Simulation summary

a single Co adatom on the Cu_0.75W_0.25 top layer of Cu(100) was studied in PBEsol (remark: a lower site may have been missed; the added element's arrangement is assumed), where its distance to the nearest W atom (at the easiest hop's saddle) equals 2.11 Å, its height above the clean surface's outermost atom (at the easiest hop's saddle) equals 1.55 Å, its Bader charge (at the easiest hop's saddle) equals -0.07 e and its magnitude of its Hirshfeld spin moment (at the easiest hop's saddle) equals 0.92 μB. Within rev-vdW-DF2, a single Na adatom on bare tetragonal W2N(001), of the β-Mo2N type (remark: the surface is metastable, as it has a lower form) is found to have a distance to the nearest W atom (at its lowest site) of 3.34 Å, a height above the clean surface's outermost atom (at its lowest site) of 2.32 Å, a Bader charge (at its lowest site) of 0.68 e and a magnitude of its Hirshfeld spin moment (at its lowest site) of 0.00 μB.